DFT results

PBE+D3(BJ) predicts that the β-gallium nitride(110) surface (11.1 Å slab) (remark: doubtful: it includes the strain energy of another functional's geometry) has a γ_surf of 2.13 J m-2. vdW-DF2 gives the C38-type manganese aluminum germanide(100) surface (3.9 Å slab) (remark: doubtful: it includes the strain energy of another functional's geometry) a γ_surf of 0.96 J m-2. GGA-PBEsol gives the Ni5CuAl6(010) surface (Cmmm, No. 65) (18.3 Å slab) a γ_surf of 1.80 J m-2. r²SCAN gives the LaRu2P2(101) surface (I4/mmm, No. 139) (7.5 Å slab) (remark: doubtful: it includes the strain energy of another functional's geometry) a γ_surf of 1.56 J m-2. DFT-LDA predicts that the ordered Hf0.5Zr0.5H2(010) surface (C2/m, No. 12) (3.5 Å slab) (remark: doubtful: it includes the strain energy of another functional's geometry) has a γ_surf of 1.92 J m-2. EAM (force field) predicts that the Cu4Al3(100) surface (C2/m, No. 12) (12.7 Å slab) has a γ_surf of 1.46 J m-2. r2SCAN+D3(BJ) predicts that the alpha-copper metavanadate(100) surface (P-1, No. 2) (13.3 Å slab) (remark: doubtful: it includes the strain energy of another functional's geometry) has a γ_surf of 0.86 J m-2. MACE-MPA-0 (machine-learned potential) predicts that the Ti2RuCu(110) surface (P4/mmm, No. 123) (4.3 Å slab) has a γ_surf of 1.83 J m-2. GGA-PBE gives the MoCrB2(110) surface (I41md, No. 109) (6.4 Å slab) (remark: doubtful) a γ_surf of 2.75 J m-2. GGA-PBEsol predicts that the potassium hydrogen sulfide(110) surface (P21/m, No. 11) (9.5 Å slab) has a γ_surf of 0.12 J m-2. PBEsol+U predicts that the (010) surface of brookite (titanium dioxide) (9.2 Å slab) (remark: doubtful: it includes the strain energy of another functional's geometry) has a γ_surf of 1.31 J m-2. Experimentally, TiO2 (brookite, Pbca) has a mean surface energy of 1 J/m² (calorimetry). GGA-PBEsol gives the nickel monosilicide(110) surface (Pmmn, No. 59) (4.4 Å slab) a γ_surf of 1.23 J m-2. r²SCAN gives the NiCuSb2(11-20) surface (P-3m1, No. 164) (4.0 Å slab) a γ_surf of 0.74 J m-2. r2SCAN+rVV10 predicts that the gallium(III) sulfide(11-20) surface (R-3, No. 148) (9.3 Å slab) (remark: doubtful: the cells may differ in a second way, such as a distortion that only some of them made, so their differences needn't come from the stated change) has a γ_surf of 0.21 J m-2. MACE-MPA-0 (machine-learned potential) predicts that the Si2CGe(11-20) surface (R3m, No. 160) (8.4 Å slab) has a γ_surf of 0.68 J m-2. SevenNet-0 (machine-learned potential) gives the CoNiGeSi3(11-20) surface (R3m, No. 160) (7.6 Å slab) a γ_surf of 0.99 J m-2. GGA-PBE predicts that the MnP-type palladium monosilicide(010) surface (Pnma, No. 62) (5.2 Å slab) has a γ_surf of 1.24 J m-2. PET-MAD-S 1.6 (machine-learned potential) predicts that the double perovskite Cs2AgInF6(110) surface (Fm-3m, No. 225) (12.7 Å slab) has a γ_surf of 0.40 J m-2. GGA-PBEsol gives the CSi2(110) surface (Imma, No. 74) (5.1 Å slab) a γ_surf of 1.27 J m-2. PET-OMat-S (machine-learned potential) predicts that the (001) surface of TiNbN2 (I41/amd) (4.3 Å film) has a γ_surf of 0.94 J m-2. SevenNet-l3i5 (machine-learned potential) predicts that the Ga2Al2GeO8(001) surface (C2/m, No. 12) (22.9 Å slab) has a γ_surf of 1.21 J m-2. r²SCAN predicts that the TiNbAl6(010) surface (C2/m, No. 12) (5.8 Å slab) (remark: doubtful: it includes the strain energy of another functional's geometry) has a γ_surf of 2.06 J m-2. GGA-PBEsol gives the CaMn2Ge2(100) surface (I4/mmm, No. 139) (7.9 Å slab) a γ_surf of 1.62 J m-2. GGA-PBE predicts that the ZrSiC2(11-20) surface (P63mc, No. 186) (5.0 Å slab) (remark: doubtful: it includes the strain energy of another functional's geometry) has a γ_surf of 1.59 J m-2.